DFT results

When a (001)-oriented surface of tetragonal titanium vanadium nitride TiVN (P4/nmm, no. 129) is calculated with the study of adsorption in HSE06 (starting from r2SCAN's structures), the adsorption energy of H by HSE06 is 0.25 eV, the adsorption energy of OH by HSE06 is -0.365 eV and the adsorption energy of H less that of OH by HSE06 is 0.62 eV. We ran r2SCAN on Nb2MoCr (Immm) and found that its largest atomic moment is 1.33 μB, its magnetisation is 0.00 T, its size of the spin polarisation at Fermi level is 0.00 % and its lead of parallel spins over the best other order is -17 meV per magnetic atom. When trigonal magnesium zinc selenide MgZn4Se5 (P3m1, no. 156) is calculated with HSE06, the calculated least direct gap is 2.52 eV and the calculated band gap with spin-orbit coupling is 2.38 eV. We ran r2SCAN on a neutral O monovacancy (VO) in monoclinic strontium scandium iridium oxide Sr2ScIrO6 (C2/m, no. 12) and found that its change of the net moment by a vacancy is 0.00 μB. We ran r2SCAN on a (100)-oriented surface of tetragonal Cd2TeSe (P-4m2, no. 115) and found that its surface energy is 0.30 J/m2. We ran r2SCAN on HfZr2C3 (P-3m1) and found that its formation energy is -1.03 eV/atom. We ran rev-vdW-DF2 on Ba4InO (Cmcm) and found that its barrier to sliding is 3.16 meV/Å² and its barrier to sliding, at the harder gap if there are two is 3.16 meV/Å². We ran r2SCAN on the (01-12) surface of Sc3Hf5N8 (R-3m) and found that its surface energy is 1.60 J/m2. When a (109)-oriented surface of tetragonal Cu-Ag compound Cu8Ag (I4/mmm, no. 139) is calculated with r2SCAN, the surface energy is 1.42 J/m2. When BaCa(CO3)2 (P21/m) is calculated with r2SCAN, the depth of the self-trapped hole's level is 2.05 eV and the hole self-trapping energy is 0.829 eV. We ran PBEsol on rhombohedral La-Al compound La2Al17 (R-3m, no. 166) and found that its formation energy is -0.16 eV/atom. We ran RPBE on a (01-12)-oriented surface of Ti5Al2C3 MAX phase (slab: large) and found that its adsorption energy of Cl by RPBE is -2.067 eV. When ScWN3 (Cc) (no spin) is calculated with r2SCAN, the volume is 11.6 Å³/atom. When tetragonal Sc-Nb-Al compound ScNb2Al4 (I4/mmm, no. 139) is calculated with r2SCAN, the shear modulus is 84 GPa and the Young's modulus is 205 GPa. We ran r2SCAN on orthorhombic Mg-Co-Al compound MgCoAl2 (Cmcm, no. 63) and found that its magnetic moment is 0.00 μB/atom. When rhombohedral chromium tantalum molybdenum oxide Cr15Ta16MoO88 (R3m, no. 160) is calculated with r2SCAN+rVV10, the magnetic moment is 0.00 μB/atom. We ran HSE06 on orthorhombic rubidium tin arsenide Rb2SnAs2 (Ibam, no. 72) and found that its calculated least direct gap is 1.87 eV. When orthorhombic zirconium boride Zr5B6 (Cmmm, no. 65) is calculated with r2SCAN, the shear modulus is 152 GPa and the Young's modulus is 360 GPa. When rhombohedral La-Mg-Ni compound LaMg2Ni9 (R-3m, no. 166) is calculated with a learned potential, on slabs that it relaxed and DFT didn't, the mean surface energy of the equilibrium shape, from slabs that a learned potential relaxed and DFT didn't is 1.95 J/m², the share of the equilibrium shape on its main form of face, from slabs that a learned potential relaxed and DFT didn't is 28 %, the flatness of the equilibrium shape, from slabs that a learned potential relaxed and DFT didn't is 1, the elongation of the equilibrium shape, from slabs that a learned potential relaxed and DFT didn't is 1.04 and the sphericity of the equilibrium shape, from slabs that a learned potential relaxed and DFT didn't is 0.98. When trigonal lithium zirconium oxide Li2Zr4O9 (P-3c1, no. 165) is calculated with HSE06, the magnetic moment is 0.00 μB/atom. We ran r2SCAN+rVV10 on monoclinic Mn3(PO4)2 (P21/c, no. 14) and found that its density is 3.77 g/cm³, its energy above competing phases is -14 meV/atom and its cohesive energy is 5.44 eV/atom. In the lab, Mn3(PO4)2 (phase not stated) shows a density of 3.798 g/cm³ (X-ray cell). When triclinic bismuth titanium tin oxide Bi16Ti15SnO56 (P-1, no. 2) is calculated with r2SCAN, the volume is 12.8 Å³/atom. When a (110)-oriented surface of tetragonal scandium molybdenum oxide Sc2MoO6 (P42/mnm, no. 136) is calculated with r2SCAN, the ionization potential is 7.29 eV. We ran r2SCAN+rVV10 on Y5TeSe4 (C2/m) and found that its elongation of the equilibrium shape is 1.01, its flatness of the equilibrium shape is 1.02, its mean surface energy of the equilibrium shape is 0.741 J/m² and its formation energy of a 5 nm particle is -1.770 eV per atom.